Calculations on an extra O atom on the S side of free-standing Janus monolayer MoSSe in the 2H phase with rev-vdW-DF2 yield a stable charge state at midgap Fermi level of 0.00 e. With hybrid DFT (HSE06), we obtain for phosphorus atom replacing sulfur in a free-standing 1T-PtS₂ monolayer a stable charge state at midgap Fermi level of 0.00 e, an upper limit of the stable charge-state range of 1 e and a most negative stable charge state of -1 e. With dielectric-dependent range-separated hybrid r2SCAN, we obtain for free-standing single layer of 1T-HfS₂ with one adsorbed titanium atom (remark: a further charge may be stable) a stable charge state at midgap Fermi level of 1 e, an upper limit of the stable charge-state range of 2 e and a most negative stable charge state of -2 e. Calculations on (O₂)_Se in free-standing monolayer GaSe with rev-vdW-DF2 yield a stable charge state at midgap Fermi level of 0.00 e. With dielectric-dependent range-separated hybrid r2SCAN, we obtain for selenium occupying one tungsten site in a single layer of 2H-WSe₂ in vacuum with both in-plane lattice constants expanded by 4% a stable charge state at midgap Fermi level of 0.00 e, an upper limit of the stable charge-state range of 1 e and a most negative stable charge state of -1 e. Calculations on an adatom of Mo on free-standing monolayer h-BN with r2SCAN+rVV10 (remark: a further charge may be stable) yield a stable charge state at midgap Fermi level of 0.00 e. With r2SCAN+rVV10, we obtain for a same-plane pair of adjacent selenium vacancies in an isolated InSe monolayer a stable charge state at midgap Fermi level of 0.00 e. Calculations on gold atom replacing platinum in a free-standing 1T-PtSe₂ monolayer with dielectric-dependent range-separated hybrid r2SCAN yield a stable charge state at midgap Fermi level of 0.00 e, an upper limit of the stable charge-state range of 1 e and a most negative stable charge state of -1 e. With hybrid DFT (HSE06), we obtain for Y_W–V_S complex in free-standing monolayer 2H-WS₂ (remark: a further charge may be stable; a charge is only barely stable) a stable charge state at midgap Fermi level of -1 e, an upper limit of the stable charge-state range of 1 e and a most negative stable charge state of -2 e. Calculations on P replacing one S atom in isolated 1L pentagonal PdS₂ with dielectric-dependent range-separated hybrid r2SCAN yield a stable charge state at midgap Fermi level of 0.00 e, an upper limit of the stable charge-state range of 1 e and a most negative stable charge state of -1 e. With dielectric-dependent range-separated hybrid r2SCAN, we obtain for an adatom of O on free-standing monolayer 2H-MoS2 a stable charge state at midgap Fermi level of 0.00 e and a sole stable charge state of 0.00 e. With rev-vdW-DF2, we obtain for Se on S's site in free-standing monolayer 1T-ZrS2 a stable charge state at midgap Fermi level of 0.00 e. With dielectric-dependent range-separated hybrid r2SCAN, we obtain for S-doped Janus 2H-WSSe monolayer, S on the W sublattice, free-standing a stable charge state at midgap Fermi level of 0.00 e, an upper limit of the stable charge-state range of 1 e and a most negative stable charge state of -1 e. With hybrid DFT (HSE06), we obtain for a same-plane pair of adjacent oxygen vacancies in an isolated SnO monolayer (remark: a further charge may be stable) a stable charge state at midgap Fermi level of 0.00 e, an upper limit of the stable charge-state range of 2 e and a most negative stable charge state of -2 e. With hybrid DFT (HSE06), we obtain for a lone Se adatom on free-standing phosphorene-like (puckered) monolayer GeSe a stable charge state at midgap Fermi level of 0.00 e, an upper limit of the stable charge-state range of 0.00 e and a most negative stable charge state of -2 e. With rev-vdW-DF2, we obtain for Ti on Se's site in free-standing monolayer 2H-MoSe2 a stable charge state at midgap Fermi level of 0.00 e.